First-principles data

| Formula | Symmetry | Method | Energy of formation [eV/atom] |
|---|---|---|---|
| Ga6In | P4/nbm | r2SCAN | 0.1 |
| RhSc6Zn5 | Cmmm | r2SCAN | -0.5 |
| C10H16N4Se3 | P21 | r2SCAN+rVV10 | 0.0 |
| CrF6FeIn | C2 | r2SCAN+U | -2.6 |
| AgCa2CoF8 | Cmmm | r2SCAN+U | -3.0 |
| BaSrPbBr6 | P-31c | r2SCAN+rVV10 | -1.9 |
| Ni2Pd5 | I4/mmm | r2SCAN | 0.0 |
| MnTa2Ti | P4/mmm | r2SCAN | 0.0 |
| Al4LaLuNi2 | Amm2 | r2SCAN | -0.6 |
| BaF8Pd2 | C2/m | r2SCAN | -2.2 |
| InPd3Pt4 | C2/m | r2SCAN | -0.2 |
| Bi3HfZr2 | Cmcm | r2SCAN+rVV10 | -0.4 |
| La2NaO6Rh | P21/c | r2SCAN | -2.5 |
| RhSi2Y2 | C2/m | r2SCAN | -1.0 |
| Fe2Ge2Pr | I4/mmm | r2SCAN | -0.4 |
| SrCaLa14 | P4/mmm | r2SCAN | 0.0 |
| AgBa3Pd2 | R-3c | r2SCAN | -0.5 |
| AuBa2BrO2 | R-3m | r2SCAN+rVV10 | -2.2 |
| CPtRuY2 | P4/mmm | r2SCAN | -0.7 |
| Ba6Po5Se | C2/m | r2SCAN+rVV10 | -1.9 |
| RhY3 | Pnma | r2SCAN | -0.5 |
| CuFeIrO6 | C2/c | r2SCAN+U | -0.9 |
| K2TlGaBr4 | P2/m | r2SCAN+rVV10 | -1.3 |
| O12P3SbV2 | C2/c | r2SCAN+U | -2.4 |
| C3H3N5O4 | P21/c | r2SCAN+rVV10 | -0.1 |
| Cr2MnCo | P4mm | r2SCAN | 0.0 |
| Bi3Hf4S | Pmmn | r2SCAN+rVV10 | -0.6 |
| BHf4N2 | Cmcm | r2SCAN | -1.3 |
| La3Ga2Sn3 | Cmcm | r2SCAN | -0.8 |
| MgSi2 | R-3m | r2SCAN | 0.0 |
| CaCo5Si3 | Cmcm | r2SCAN | -0.4 |
| NbRhTa6 | Amm2 | r2SCAN | -0.2 |